Calculated properties

With r²SCAN, we obtain for the Co-Pt compound Co4Pt (I4/m, No. 87) a total magnetic moment per atom of 1.61 μB/atom.